- thermal Ru ALD on Ru(10$\bar{1}$5) using (ethylbenzene)(1,3-butadiene)Ru(0) and H$_{2}$, doses: 10 Pa for 2 s then 100 Pa for 10 s, with 5 s purges, PhEt: ethylbenzene: a mean-field microkinetic model on r2SCAN+rVV10//rev-vdW-DF2 (worse than guessing on published processes) (remark: this model missed its lab check; every site acts as a step edge in the model; the precursor already loosens a ligand as it lands; the model has no sink for the precursor's carbon, so any that stays limits growth; no growth of Ru, with solid C favoured; that may be false, as this functional puts deposition too far uphill; not yet steady) net Ru growth per cycle (300 °C) 0.069 atoms/nm²